First-principles data

Calculations on TaWN₂ [Pmm2] (Pmm2 atomic arrangement with 50% mixed pairs) with r2SCAN (remark: doubtful: it includes the strain energy of another functional's geometry) yield an energy relative to the Pmm2 order with 33% unlike pairs of -8.885 meV/atom.